First-principles data

formula; system; method; remark; axial ⁶³Cu hyperfine coupling b (A∥ = a + 2b) [MHz]
zincite (ZnO); vacancy-Cu pair (VZn–CuZn), charge -2, spin 1/2, about Cs symmetry, nucleus: Cu with 4 O at 1.82 to 2.08 Å, part of the defect and with the most spin; DD-PBE0 on HSE06 geometries; "transition-metal guests' couplings missed their lab check; the orbital term is left out, and may be large"; 279